Crystal & Symmetry & System & Functional & Remark & Result \\
\hline
nickel-doped tetragonal Hf$_{0.5}$Zr$_{0.5}$O$_2$ (space group P42/nmc) with Ni on 9.38% of its cation sites and compensating vacancies on 4.69% of its O sites & - & fully relaxed, single Zr$_{15}$Hf$_{14}$Ni$_3$O$_{61}$ SQS & r2SCAN+rVV10 & the tetragonal cell is distorted, and is tetragonal only on average & mean net Bader charge of Ni 1.32 e; mean net Bader charge of Hf 2.72 e; mean net Bader charge of Zr 2.68 e; mean net Bader charge of O -1.35 e \\
trigonal Ni$_2$Al$_3$ intermetallic & P$\bar{3}$m1 & - & r²SCAN & - & mean Bader charge on nickel -2.64 e; mean Bader charge on aluminum 1.76 e \\
nickel-doped HfO$_2$ in the polar Pca2_1 phase, Ni on 9.38% of cation sites with compensating V_O on 4.69% of O sites & - & fully relaxed, single Hf$_{29}$Ni$_3$O$_{61}$ SQS & r2SCAN+rVV10 & - & mean net Bader charge of Ni 1.30 e; mean net Bader charge of Hf 2.72 e; mean net Bader charge of O -1.36 e \\